Simulation summary

formula & symmetry & case & method & remark & surface energy [J/m2] \\
\hline
TaNb9 & P4/mmm & (110) surface, 6.9 Å film & HSE12s & doubtful: it includes the strain energy of another functional's geometry & 2.36 \\